Simulation summary

a regular As-As bond with added O near the interface of Al2O3 on As-terminated In0.5Ga0.5As(001), 1.2 Å into the In0.5Ga0.5As from interface 1, the upper As-terminated (001) face of In0.5Ga0.5As against Al2O3; DFT-r2SCAN (remark: one site in one model; one charge is only metastable; the passivant doesn't stay bonded at the defect; a nearby site is lower; a lower state of another sort isn't counted; includes a wider rearrangement of the stack; the same calculation in HSE06 missed its lab check); trap energy ET − EV for the 0/-1 transition, with respect to the In0.5Ga0.5As valence band: 0.93 eV
V_As near the interface of coherently strained In0.5Al0.5As on In0.5Ga0.5As(001), in the In0.5Al0.5As, 5.1 Å away from interface 1, site bonded to 2 aluminum and 2 indium atoms; HISS (remark: one site in one model; one charge is only metastable; the defect moves or rebonds away from this site; includes a wider rearrangement of the stack; not converged with the cell's size; the same calculation in HSE06 missed its lab check); trap energy ET − EV for the -2/-3 transition, with respect to the In0.5Ga0.5As valence band: 1.28 eV
V_In near the interface of coherently strained In0.5Ga0.5As on InP(001), 5.1 Å from the interface 1 plane, in In0.5Ga0.5As, coordinated to 4 As; HISS (remark: one site in one model; the defect moves or rebonds away from this site; not converged with the cell's size; the same calculation in HSE06 missed its lab check); trap energy ET − EV for the +3/+1 transition, with respect to the In0.5Ga0.5As valence band: 0.23 eV; trap energy ET − EV for the +1/-2 transition, with respect to the In0.5Ga0.5As valence band: 0.61 eV